First-principles data

- Si, Al-Te pair (Al_Si–Te_Si), lowest-energy configuration for each charge state: DD-r2SCAN lowest principal value of the elastic dipole (positive if it expands the crystal) (charge +1, Fermi level at the valence band top) 9.8 eV, middle principal value of the elastic dipole (positive if it expands the crystal) (charge +1, Fermi level at the valence band top) 11.3 eV, highest principal value of the elastic dipole (positive if it expands the crystal) (charge +1, Fermi level at the valence band top) 11.3 eV